First-principles data

low-density amorphous structure of InGaZnO4 at 5.53 grams per cubic centimetre, O atom (bonded to 2 Ga and 1 Zn; 2.94 Å from the defect) at interstitial H (charge -1; as a hydroxyl; nearest metals Zn at 2.4 Å, Zn at 2.4 Å, Ga at 2.5 Å, In at 2.9 Å and Ga at 2.9 Å) / r2SCAN (remark: not checked against measurements; a learned potential made the glass; metals trap two of the electrons, and in HSE06 such forms are almost never as stable as charge +1; includes a lasting rearrangement of the glass; without the cell's charged background, about 0.2 eV higher per unit of positive charge; with the core hole its sign may differ) / O 1s binding energy shift without final-state effects, relative to the O average in the defect-free film: 0.05 eV / initial-state O 1s core-level binding energy shift relative to the same atom in the defect-free structure: 0.06 eV